Computed values

HSE06+BSE predicts that CdHfN2 (I41/amd) (lattice parameters set to ZnHfN2 values) has a reflectivity at 589 nm of 25.57 % and an index of refraction at 589 nm of 3.046.
rSCAN gives WMn2Al (P4/mmm) (lattice parameters set to WMn2In values) a net magnetic moment μ of 1.39 μB per atom.
r2SCAN meta-GGA gives SbAlO3 (Cm) (lattice parameters set to SbGaO3 values) a median energy of optical excitations of 7.437 eV.
r2SCANh predicts that BaTa2S6 (C2/m) ((100)-plane biaxial strain: +2%, cell clamped out of plane) has a theoretical minimum direct band gap of 2.224 eV.